First-principles data

| crystal | symmetry | system | method | remark | calculated bandgap energy [eV] | experiment |
|---|---|---|---|---|---|---|
| Zr₄NbPd₃ | - | thin film exposing the (110) face, with a thickness of about 7 Å | HSE06 | - | 0.00 | - |
| trigonal LiLuTe₂ | P3̄m1 | (112̄0) face, 6.3 Å thick | HSEsol | - | 2.09 | - |
| monoclinic InGaBP₃ | Cm | (010) face, 9.1 Å thick | LDA | - | 0.95 | - |
| orthorhombic NbW₂Mo₃ | Cmmm | - | r²SCAN+SOC | - | 0.00 | - |
| monoclinic ScO₂ | C2/m | - | GW (G0W0 from PBE) | - | 5.46 | - |
| AlGa5PAs2Sb3 | Cm | - | HSE06 | - | 0.79 | - |
| monoclinic NaCu₃ZrTeSeS₂ | Cm | - | evGW@r²SCAN | - | 2.43 | - |
| PVS4 | C2/m | sheet, 1 layer | HSE12s | doubtful | 1.29 | - |
| rhombohedral SnAsSe₃ | R3m | - | rev-vdW-DF2 | - | 0.00 | - |
| YPo | Fm-3m | - | LDA | - | 0.00 | - |
| orthorhombic Y₂PdCuAl₄ | Amm2 | (010) face, 6.4 Å thick | r²SCAN | - | 0.00 | - |
| hexagonal ZrTa₂NbN₄ | P6̄m2 | (112̄0) face, 7.5 Å thick | HISS | - | 0.00 | - |
| monoclinic YS₂ | C2/m | (010) face, 6.4 Å thick | HSE06 | - | 2.55 | - |
| monoclinic SbSe₂ | C2/m | 2D slab, 1 ML | rev-vdW-DF2 | - | 1.03 | - |
| ScZrZn₃ | - | thin film exposing the (010) face, slab thickness of about 13 Å, indexed in the ordered cell, Sc atoms nearest the surface replaced with Lu | GAM | - | 0.00 | - |
| trigonal RhTeBr | P3m1 | 2D slab, 3-layer | LDA | - | 0.00 | - |
| orthorhombic ScAlN₂ | Pmc2₁ | - | HSE06 | - | 2.93 | - |
| orthorhombic PbClBr | Pnma | (110) face, 7.8 Å thick | PBEsol | - | 3.23 | - |
| La3Cu | Imm2 | (100) surface, 7.2 Å film | r²SCAN | - | 0.00 | - |
| Cs₂LiFeCl₆ | - | thin film exposing the (110) face, approx. thickness 14 Å, I instead of the outermost Cl | r²SCAN | - | 0.00 | - |
| tetragonal HfTaAg | P4/nmm | - | HSE06 | - | 0.00 | - |
| MgAg₂Cu | - | thin film exposing the (110) face, with a thickness of about 11 Å | HSE06 | - | 0.00 | - |
| Sr2GeNAs | P21/m | (010) surface, 5.9 Å film | HSE06 | - | 0.83 | - |
| tetragonal ScHfRhZn | P4mm | (110) face, 6.9 Å thick | HSE06 | - | 0.00 | - |
| fluorite-type PtSn₂ | - | (311) face, 7.8 Å thick | HSE06 | - | 0.00 | - |
| NaSc2NbN4 | Fmm2 | - | HSE06 | - | 2.06 | - |
| triclinic Ag₂CdSiS₂Se₂ | P1 | - | HSE12s | - | 1.84 | - |
| ZrSi2-type HfGe₂ | - | (100) face, 9.5 Å thick | HSE06 | - | 0.00 | bulk HfGe2 (Cmcm): band gap 0 eV (a metal, no gap) |
| trigonal LiRhSe₂ | P3̄m1 | (101̄0) face, 6.5 Å thick | PBEsol | - | 0.00 | - |
| tetragonal TaCo₄Ga₃ | I4/mmm | (100) face, 4.1 Å thick | PBEsol+SOC | - | 0.00 | - |
| CsCl-type KF | - | (110) face, 11.2 Å thick | LAK | - | 5.47 | bulk KF (NaCl structure, Fm-3m): band gap 11.0 eV (approximate value) |
| orthorhombic YNiAl₂ | Cmmm | (100) face, 6.2 Å thick | HSE06 | - | 0.00 | - |